{"compound": "CrB", "space_group": "Pnma, #62", "method": "DFT-PBEsol", "density of electronic states g(E) within roughly 0.2 eV on either side of the Fermi level [states/eV per atom]": 0.828}
{"compound": "ScAlNAs", "space_group": "R3m, #160", "method": "DFT-HSE06", "density of electronic states g(E) within roughly 0.2 eV on either side of the Fermi level [states/eV per atom]": 0.031}
{"compound": "Sc2TaRu3Si3", "space_group": "Amm2, #38", "method": "mBEEF", "density of electronic states g(E) within roughly 0.2 eV on either side of the Fermi level [states/eV per atom]": 0.409}
{"compound": "CuPt4", "space_group": "I4/m, #87", "system": "biaxial ε∥ = -0.8%, (001) plane", "method": "DFT-r2SCAN", "density of electronic states g(E) within roughly 0.2 eV on either side of the Fermi level [states/eV per atom]": 1.175, "E(ε) − E(0) [meV per atom]": 0.967, "average in-plane stress (tensile positive) [GPa]": -1.514}
{"compound": "Ti2MoAl5", "space_group": "Pmmm", "method": "DFT-r2SCAN", "density of electronic states g(E) within roughly 0.2 eV on either side of the Fermi level [states/eV per atom]": 0.593}
{"compound": "Mg3TiIr4", "space_group": "P4/mmm, #123", "method": "BEEF-vdW", "density of electronic states g(E) within roughly 0.2 eV on either side of the Fermi level [states/eV per atom]": 0.400}
{"compound": "IrGe2", "space_group": "Pnnm, #58", "method": "r2SCAN+rVV10", "density of electronic states g(E) within roughly 0.2 eV on either side of the Fermi level [states/eV per atom]": 0.385}
{"compound": "Ti3VC2Ge2", "space_group": "P3m1, #156", "method": "MS1", "density of electronic states g(E) within roughly 0.2 eV on either side of the Fermi level [states/eV per atom]": 0.565}
{"compound": "TiAl3-type Pd3In", "system": "P = 7.5 GPa", "method": "WC", "density of electronic states g(E) within roughly 0.2 eV on either side of the Fermi level [states/eV per atom]": 0.423, "mean carrier speed at the Fermi energy [10⁵ m/s]": 6.211}
{"compound": "Ga3BN2P2", "space_group": "P3m1, #156", "method": "TM", "density of electronic states g(E) within roughly 0.2 eV on either side of the Fermi level [states/eV per atom]": 0.058}
{"compound": "Hf2N", "space_group": "I41/amd", "system": "on the lattice of Ti2N", "method": "MS2", "density of electronic states g(E) within roughly 0.2 eV on either side of the Fermi level [states/eV per atom]": 0.385}
{"compound": "BaMg2AgGe", "space_group": "I4mm", "method": "MS2", "density of electronic states g(E) within roughly 0.2 eV on either side of the Fermi level [states/eV per atom]": 0.437}
{"compound": "MoTa2VC3", "space_group": "R3m", "method": "DFT (LDA)", "density of electronic states g(E) within roughly 0.2 eV on either side of the Fermi level [states/eV per atom]": 0.479}
{"compound": "BaAuZn3", "space_group": "I4mm", "method": "HISS", "remark": "doubtful: it relaxed to a cell whose proportions differ from the given one's by over 8%", "density of electronic states g(E) within roughly 0.2 eV on either side of the Fermi level [states/eV per atom]": 0.444}
{"compound": "SrCo2B2N", "space_group": "I4/mmm, #139", "system": "P = 5 GPa", "method": "DFT-PBEsol", "density of electronic states g(E) within roughly 0.2 eV on either side of the Fermi level [states/eV per atom]": 0.716}
{"compound": "LaPdSi", "space_group": "P-6m2, #187", "method": "DFT-HSE06", "density of electronic states g(E) within roughly 0.2 eV on either side of the Fermi level [states/eV per atom]": 0.555, "mean carrier speed at the Fermi energy [10⁵ m/s]": 5.095, "G_Hill [GPa]": 24.99, "polycrystalline Young's modulus (Hill) [GPa]": 68.94, "C11 [GPa]": 148.6, "C12 [GPa]": 96.48}
{"compound": "SrPdAl3", "space_group": "I4mm, #107", "method": "DFT-PBEsol", "density of electronic states g(E) within roughly 0.2 eV on either side of the Fermi level [states/eV per atom]": 0.461, "G_Hill [GPa]": 37.20, "polycrystalline Young's modulus (Hill) [GPa]": 95.61, "C11 [GPa]": 125.7, "C12 [GPa]": 29.29, "C13 [GPa]": 60.49}
{"compound": "PbGe7", "space_group": "P3m1, #156", "method": "MS2", "density of electronic states g(E) within roughly 0.2 eV on either side of the Fermi level [states/eV per atom]": 0.137}
{"compound": "Ti4GaSiC2", "space_group": "P-6m2", "method": "DFT-r2SCAN", "density of electronic states g(E) within roughly 0.2 eV on either side of the Fermi level [states/eV per atom]": 0.344}
{"compound": "TiMoNiAl", "space_group": "F-43m, #216", "method": "optB88-vdW", "density of electronic states g(E) within roughly 0.2 eV on either side of the Fermi level [states/eV per atom]": 1.226, "mean carrier speed at the Fermi energy [10⁵ m/s]": 2.171, "G_Hill [GPa]": 52.73, "polycrystalline Young's modulus (Hill) [GPa]": 142.8, "C11 [GPa]": 229.3, "C12 [GPa]": 129.4}
{"compound": "PtNi3Al4", "space_group": "Cmmm", "method": "DFT (LDA)", "density of electronic states g(E) within roughly 0.2 eV on either side of the Fermi level [states/eV per atom]": 0.366}
{"compound": "AgNi2Ga", "space_group": "P4/mmm, #123", "system": "fixed PdNi2Ga cell", "method": "TM", "density of electronic states g(E) within roughly 0.2 eV on either side of the Fermi level [states/eV per atom]": 0.360, "mean carrier speed at the Fermi energy [10⁵ m/s]": 3.255, "largest atomic spin magnetic moment [Bohr magnetons]": 0.000}
{"compound": "SrMg2InZn", "space_group": "I4mm, #107", "method": "MS-B86bl", "density of electronic states g(E) within roughly 0.2 eV on either side of the Fermi level [states/eV per atom]": 0.603}
{"compound": "Zr2BiSb", "space_group": "R3m, #160", "system": "-1.5% uniaxial strain parallel to [0001]", "method": "DFT (LDA)", "density of electronic states g(E) within roughly 0.2 eV on either side of the Fermi level [states/eV per atom]": 0.319, "mean carrier speed at the Fermi energy [10⁵ m/s]": 2.988}